Calculated properties

r2SCAN meta-GGA gives ZrSc₄N₄ [No. 87] a crystallographic density Dx of 4.67 g/cc, a decomposition energy ΔEd (compound minus competing phases) of 52 meV atom⁻¹, an E_coh of 6.44 eV per atom and a DOS at the Fermi level of 0.27 per eV per atom. r2SCAN+rVV10 gives NbTe [No. 187] a crystallographic density Dx of 8.54 g/cc, an E_coh of 4.87 eV per atom and a DOS at the Fermi level of 0.652 per eV per atom. r2SCAN meta-GGA predicts that Sb₃O₆B [No. 2] has a crystallographic density Dx of 4.74 g/cc, a decomposition energy ΔEd (compound minus competing phases) of 46 meV atom⁻¹ and an E_coh of 4.74 eV per atom. In experiments on Bi2S3 (Pnma), the density is 6.78 g/cm³ (bismuthinite, natural mineral) and the cohesive energy is 1393.7 kJ/mol (298 K, enthalpy of atomisation at 298.15 K). r2SCAN meta-GGA gives orthorhombic Bi₂S₃ a crystallographic density Dx of 6.55 g/cc, a decomposition energy ΔEd (compound minus competing phases) of -82 meV atom⁻¹ and an E_coh of 3.11 eV per atom. DFT (PBEsol) predicts that AgW₃V₅Ti [No. 129] has a crystallographic density Dx of 11.10 g/cc, a decomposition energy ΔEd (compound minus competing phases) of 21 meV atom⁻¹ and a DOS at the Fermi level of 0.97 per eV per atom. r2SCAN meta-GGA predicts that ZnCN₂ [No. 131] (non-spin-polarized) has a crystallographic density Dx of 3.39 g/cc and an E_coh of 4.76 eV per atom. DFT (PBEsol) gives MoTi₈C₆Sb₂ [No. 8] a crystallographic density Dx of 5.89 g/cc, a decomposition energy ΔEd (compound minus competing phases) of 26 meV atom⁻¹ and a DOS at the Fermi level of 0.52 per eV per atom. r2SCAN+rVV10 gives V₅TiC₃ [No. 12] a crystallographic density Dx of 5.54 g/cc, a decomposition energy ΔEd (compound minus competing phases) of 70 meV atom⁻¹, an E_coh of 6.42 eV per atom and a DOS at the Fermi level of 0.56 per eV per atom. r2SCAN+rVV10 predicts that BiAsO₅ [No. 9] has a crystallographic density Dx of 7.10 g/cc and an E_coh of 3.75 eV per atom. r2SCAN meta-GGA gives NbCo₂Cs₃N₄ [No. 2] a crystallographic density Dx of 4.79 g/cc and an E_coh of 4.09 eV per atom. r2SCAN meta-GGA predicts that TiMo3C3 [Pmma] has a crystallographic density Dx of 7.90 g/cc, a decomposition energy ΔEd (compound minus competing phases) of 87 meV atom⁻¹, an E_coh of 6.68 eV per atom and a DOS at the Fermi level of 0.46 per eV per atom. r2SCAN meta-GGA predicts that Heusler AlZrPd₂ has a crystallographic density Dx of 8.30 g/cc, an E_coh of 5.20 eV per atom and a DOS at the Fermi level of 0.644 per eV per atom.